Er1 Na3 Sb2 Te6 [C2/m, #12]; r2SCAN+rVV10; Er–Te nearest-neighbor distance: 3.06 Å; Sb–Te nearest-neighbor distance: 3.07 Å; Na–Te nearest-neighbor distance: 3.19 Å
CaSb2S4 [C2]; r2SCAN+rVV10; Sb–S nearest-neighbor distance: 2.42 Å; Ca–S nearest-neighbor distance: 2.82 Å
C4H7ClN2Na2O4S [Imma, #74]; r2SCAN+rVV10; O–H nearest-neighbor distance: 0.97 Å; N–H nearest-neighbor distance: 1.02 Å; C–H nearest-neighbor distance: 1.08 Å; C–O nearest-neighbor distance: 1.26 Å; C–N nearest-neighbor distance: 1.35 Å; C–S nearest-neighbor distance: 1.67 Å
Ba2 O6 Pa1 Zr1 [P4/mmm, #123]; r2SCAN; Zr–O nearest-neighbor distance: 2.08 Å; Pa–O nearest-neighbor distance: 2.17 Å; Ba–O nearest-neighbor distance: 2.94 Å
As2 Cd1 K2 Rb2 [R-3m, #166]; r2SCAN+rVV10; Cd–As nearest-neighbor distance: 2.48 Å; K–As nearest-neighbor distance: 3.25 Å; Rb–As nearest-neighbor distance: 3.54 Å
FrBi5S8 [C2/m]; r2SCAN+rVV10; Bi–S nearest-neighbor distance: 2.73 Å; Fr–S nearest-neighbor distance: 3.76 Å
Bi4 P6 Se18 [P-1, #2]; r2SCAN+rVV10; P–Se nearest-neighbor distance: 2.16 Å; Bi–Se nearest-neighbor distance: 2.77 Å
F6 Gd1 V1 [Fm-3m, #225]; r2SCAN+U; V–F nearest-neighbor distance: 1.94 Å; Gd–F nearest-neighbor distance: 2.22 Å
Br2 Cl1 Pr1 [P2_1/m, #11]; r2SCAN+rVV10; Pr–Cl nearest-neighbor distance: 2.91 Å; Pr–Br nearest-neighbor distance: 3.06 Å
Ag1 Co1 Ti2 [P4/mmm, #123]; r2SCAN; Ti–Co nearest-neighbor distance: 2.57 Å; smallest silver–silver separation d_min: 2.90 Å
Ba1 Pd1 Se3 Y1 [P2_1/m, #11]; r2SCAN+rVV10; Pd–Se nearest-neighbor distance: 2.47 Å; Y–Se nearest-neighbor distance: 2.85 Å; Ba–Se nearest-neighbor distance: 3.27 Å
Br2 Cd1 Cl2 Fr2 [I4/mmm, #139]; r2SCAN+rVV10; Cd–Cl nearest-neighbor distance: 2.67 Å; Cd–Br nearest-neighbor distance: 2.73 Å; Fr–Cl nearest-neighbor distance: 3.61 Å
Al1 Se3 Y1 [Pm, #6]; r2SCAN+rVV10; Al–Se nearest-neighbor distance: 2.32 Å; Y–Se nearest-neighbor distance: 2.80 Å
Cl8 Cs1 Pu1 Sr2 [Pmmm, #47]; r2SCAN+rVV10; Pu–Cl nearest-neighbor distance: 2.79 Å; Sr–Cl nearest-neighbor distance: 2.90 Å; Cs–Cl nearest-neighbor distance: 3.23 Å
Ca4 Sr1 Zn2 [P2_1/m, #11]; r2SCAN; Ca–Zn nearest-neighbor distance: 3.08 Å; Sr–Zn nearest-neighbor distance: 3.35 Å
Cs1 F5 Zr1 [P4/mmm, #123]; r2SCAN; Zr–F nearest-neighbor distance: 1.98 Å; Cs–F nearest-neighbor distance: 3.10 Å
Br2 Np1 O6 Pu1 [C2/m, #12]; r2SCAN+U; Pu–O nearest-neighbor distance: 1.72 Å; Np–O nearest-neighbor distance: 1.87 Å; smallest bromine–bromine separation d_min: 2.85 Å
Hf8 Pd3 Zn1 [P4/mmm, #123]; r2SCAN; Hf–Pd nearest-neighbor distance: 2.87 Å; Hf–Zn nearest-neighbor distance: 2.89 Å
Ni1 Pt2 Sc1 [I4/mmm, #139]; r2SCAN; Ni–Pt nearest-neighbor distance: 2.76 Å; Sc–Pt nearest-neighbor distance: 2.76 Å
As2 Be1 Ge1 Na2 [P3m1, #156]; r2SCAN; Be–As nearest-neighbor distance: 2.19 Å; Ge–As nearest-neighbor distance: 2.51 Å; Na–As nearest-neighbor distance: 3.06 Å
C3 Ga3 Ta4 W2 [C2/c, #15]; r2SCAN; W–C nearest-neighbor distance: 2.13 Å; Ta–C nearest-neighbor distance: 2.16 Å; W–Ga nearest-neighbor distance: 2.74 Å
Cu5AgP [P4/mmm]; r2SCAN; Cu–P nearest-neighbor distance: 2.32 Å; smallest copper–copper separation d_min: 2.58 Å; Cu–Ag nearest-neighbor distance: 2.64 Å
La4Bi2SeS [Imma]; r2SCAN+rVV10; La–S nearest-neighbor distance: 3.03 Å; La–Se nearest-neighbor distance: 3.08 Å; La–Bi nearest-neighbor distance: 3.23 Å
La2TaPt3Si4 [P-4m2]; r2SCAN; Pt–Si nearest-neighbor distance: 2.44 Å; Ta–Si nearest-neighbor distance: 2.58 Å; La–Si nearest-neighbor distance: 3.24 Å